Calculations on VMn2Si (space group P4/mmm) with WC yield a total magnetic moment per atom of 0.21 Bohr magnetons per atom. Calculations on KCd4Bi3 (space group P4/mmm) with PBEsol yield a compression modulus of 29 GPa. Calculations on Mg5La (space group P4/mmm) with HSEsol yield a DOS near EF (about ±0.2 eV) of 0.375 states/eV per atom. Calculations on BF2 (space group P21/c) (pressurized to 0.5 GPa) with r2SCAN+D3(BJ) yield a calculated lowest direct bandgap of 5.578 eV.